Computed values

the gas-phase reaction Hf(CH3O)(MeCp)2(CH3) + SiH3NHSiH3 → Hf(N(SiH3)2)(CH3O)(MeCp)(CH3) + MeCpH (second reactant: a molecular model of an imide bridge; surface modeled: silicon nitride; MeCpH: 1-methylcyclopentadiene) was studied in PW6B95-D3(BJ)//ωB97X-D3(BJ) (remark: not checked against measurements), where its ΔH‡(298 K) relative to separated reactants on the singlet surface equals 112.2 kJ mol⁻¹.
The reaction TiCl4 → TiCl3* + Cl* at a full inhibitor layer of bis(dimethylamino)dimethylsilane (bound by SiMe2(NMe2)2 → SiC6H17N2* + ½ H2; 1.9 per nm²) on clean Ru(0001) (cell footprint 1.57 nm², gas pressure set to 10 Pa) was studied in transition-state theory on optB88-vdW//r2SCAN+rVV10 (remark: not checked against measurements; from a constrained structure, not a true saddle; the adsorbed precursor is ionized, so this holds only at about one per cell; the inhibitors move aside, over an unknown barrier; the rate leaves out the wait in a deeper state, so may be far too fast; the top may be a constrained point on the way into the layer; with estimated vibrations), where its base-10 logarithm of the unimolecular rate constant from the adsorbed state in s⁻¹ at 250 °C equals 9.1.
The reaction GeCl2(g) → GeCl2* (addition to dangling bonds; the Ge atom bridges the two sites) at the two atoms of the upper terrace's last dimer (bare Si and bare Si) on clean Si(001)-2×1 with rebonded SB steps (4.73 nm² cell) was studied in r2SCAN+rVV10 (remark: not checked against measurements; other bonds change too; the steps were kept buckled, though a level form with spins is lower in some methods), where its ΔE_rxn from the separated reactants to the product equals -1.75 eV.
An F atom (bonded to C; one of 6 alike) of intact adsorbed hexafluoroacetylacetone (enol) on clean Si-Co-Si trilayer-terminated CoSi2(111) (θ = 0.91 nm⁻²) was studied in PBEsol ΔSCF on r2SCAN+rVV10 geometries (remark: not checked against measurements), where its core-level F 1s binding-energy shift (relative to F bonded to C in gaseous Hhfac, 1.34 Å from its heavy neighbour, after adding the adsorbate-free surface's work function) equals -2.07 eV.
Within rev-vdW-DF2//r2SCAN+rVV10, H2S adsorption complex on hydroxylated rutile SnO2(110) (4.7 terminal OH/nm², 4.7 bridging OH/nm²) (coverage 0.78 × 10¹⁴ cm⁻², molecular state) (remark: not checked against measurements; depends on the slab's thickness) is found to have a ΔE_ads (negative means binding) of -0.36 eV.
An O atom (bonded to 1 In, 1 Ga and 1 Zn; 2.74 Å from the defect) at interstitial H (charge -1; as a hydroxyl; nearest metals Ga at 2.4 Å, In at 2.6 Å, Ga at 2.7 Å, Zn at 2.8 Å and In at 3.3 Å) in amorphous InGaZnO4 was studied in LAK on r2SCAN geometries (remark: such values missed their lab check; a learned potential made the glass; it may ionize in a larger cell; metals trap two of the electrons, and in HSE06 such forms are almost never as stable as charge +1), where its NQCC C_Q for ¹⁷O equals 5.61 MHz.
tin on the gallium site with added fluorine near the interface of a-Al2O3 on a-InGaZnO4 (at a depth of 0.6 Å in amorphous InGaZnO4 from interface 1) was studied in HSE (remark: one site in one model), where its M_tot (spin) for charge state +2 equals 0.00 μB.
Mo(C6H6)2 adsorbed on a full inhibitor layer of acetylacetone (enol) (bound by Hacac → C5H7O2* + ½ H2; 2.7 per nm²), less one molecule per cell, on clean W(110) (cell footprint 1.48 nm², gas pressure set to 10 Pa) was studied in transition-state theory on optB88-vdW//r2SCAN+rVV10 (remark: not checked against measurements; a structure isn't fully relaxed; with estimated vibrations), where its base-10 logarithm of the equilibrium fractional coverage of the intact adsorbate at 250 °C, without reactions equals 0.0.
Within harmonic transition-state theory on r2SCAN+rVV10//rev-vdW-DF2, the reaction Al(Cp)* → Al* + (Cp)* on Al-terminated Al3Ti(110) (remark: the same calculation in rev-vdW-DF2 missed its lab check on barriers) is found to have a log10 of the forward rate constant in s⁻¹ at 200 °C of 2.5, a log10 of the forward rate constant in s⁻¹ at 300 °C of 4.3, a log10 of the forward rate constant in s⁻¹ at 400 °C of 5.5, a log10 of the site-normalized backward rate constant in s⁻¹ at unit coverages, 300 °C of 9.1 and a log10 of the probability of reaction per surface impingement from the gas at 300 °C of 0.0.
Within r²SCAN, the Sb_Si–H_i center in zinc-blende SiGe (space group F-43m, #216) (ordered-alloy cell, spin magnetization 0 μB with defect charge +2 and 1 μB with defect charge +1, defect charge +1 taken in a metastable atomic arrangement) (remark: one charge is never the lowest (negative U); the pair isn't bound at some charges; from an extrapolated curve; such barriers missed their lab check, and real ones can be far lower) is found to have a classical activation energy for electron capture at charge +2, from the CC diagram of 0.80 eV.
Within ωB97M-V//r2SCAN+rVV10, Al(CH3)3 on Cl-capped Ge(111) (one Cl per top Ge) (coverage 0.80 × 10¹⁴ cm⁻², molecular state) (remark: not checked against measurements; counts from the monomer, though the vapour can be largely dimers) is found to have a ΔE_ads (negative means binding) of -0.40 eV.
Within rev-vdW-DF2//r2SCAN+rVV10, the ligand transfer Cl* + Zn(C2H5)2 → C2H5* + ZnCl(C2H5), which hands C2H5 to a top Co atom (originally bonded to 5 Cl) on CoCl2(10-14) (in-plane supercell area: 1.49 nm2) (remark: not checked against measurements; its electronic state is in doubt) is found to have an overall reaction energy, separated reactants to separated products of -0.22 eV, a reaction energy to the adsorbed products, referenced to the separated reactants, excluding desorption of -1.21 eV and a product desorption energy of 1.00 eV.
Within RPBE, LiPtGa2 (space group Fm-3m) (remark: not checked against measurements) is found to have a product of bulk resistivity and electron mean free path, ρ₀λ, for constant mean free path of 11.4 ×10⁻¹⁶ Ω m².
The reaction O-H* + HfCp(NMe2)3 → O-Hf(C5H5)(NMe2)2* + HNMe2 (HfCp(NMe2)3 = (cyclopentadienyl)tris(dimethylamido)hafnium) at a full inhibitor layer of butyltrihydroxysilane (bound by Si(nBu)(OH)3 + OH* → SiC4H11O3* + H2O; 4.2 per nm²) on amorphous HfO2 with 6.7 OH/nm² (cell footprint 1.19 nm², gas pressure set to 10 Pa) was studied in transition-state theory on HSE06-D3(BJ)//r2SCAN+rVV10 (remark: not checked against measurements; from a constrained structure, not a true saddle; one patch of a glass that a learned potential made; the final products' energy is unknown; the reference layer relaxed to a lower form; with estimated vibrations), where its log10 of the net rate per site in s⁻¹ at 150 °C, ignoring competing reactions equals -83.8, its log10 of the net rate per site in s⁻¹ at 250 °C, ignoring competing reactions equals -69.1 and its log10 of the net rate per site in s⁻¹ at 350 °C, ignoring competing reactions equals -59.2.
the gas-phase dissociation GeMe3(OCH2CF3)⁺ → GeMe2(OCH2CF3) + CH3⁺ was studied in ωB97M-V//ωB97X-D3(BJ) (remark: not checked against measurements), where its ΔE of dissociation at 0 K equals 3.92 eV.
Within ωB97M-V//ωB97X-D3(BJ), the gas-phase dissociative ionization e⁻ + SbMe2 → SbMe + CH3⁺ + 2 e⁻ (remark: not checked against measurements) is found to have an Eth (thermochemical, 0 K) of 12.03 eV.